Computed values

| crystal | space group | case | theory | remark | calculated direct band gap [eV] | expt. |
|---|---|---|---|---|---|---|
| ordered Mg0.25Hg0.75S | Amm2 | lattice fixed to that of MgCd3S4 | PBE0@PBE | - | 1.762 | - |
| InGa2N3 | P3m1 | - | PBE | - | 0.250 | - |
| zincblende beryllium selenide | - | -3.6% axial strain in the [111] direction | PBE+D3(BJ) | - | 4.225 | unstrained BeSe (zincblende, F-43m): smallest direct gap 5.5 eV (direct gap at zone centre) |
| H4MgCdO4 | - | sheet, +1% biaxial strain in its plane | PBEsol | - | 2.631 | - |
| ZrPtS4 | P2/m | under biaxial strain of -4.5% in the (100) plane, other dimensions fixed | GW (G0W0@PBE) | doubtful: the step to a band edge, which was taken from another method's bands, may not hold here | 0.903 | - |
| Mg3PAs | Cmme | under biaxial strain of -3% in the (100) plane, other dimensions fixed | HSE06@PBE | - | 1.465 | - |
| Bi2Se3 (dibismuth triselenide) | Pnma | 6 GPa | PBE+D3 | - | 0.746 | Bi2Se3 (R-3m) at ambient pressure: band gap 0.3 eV (298 K) |
| GeWO5 | I4mm | lattice fixed to that of SnWO5 | PBE | - | 0.873 | - |
| BaSb2O6 (barium metaantimonate) | P-31m | - | HSE06@PBE | - | 4.814 | - |
| LaAgOTe | P3m1 | - | HSE06 | - | 0.392 | - |
| ordered Mg0.2Zn0.8Se0.2Te0.8 | Imm2 | +2.4% axial strain in the [001] direction | rSCAN | - | 1.571 | - |
| Ba3Pb2O7 | I4/mmm | - | AM05 | doubtful: the gap is so narrow that the bands may be crossed or inverted | 0.448 | - |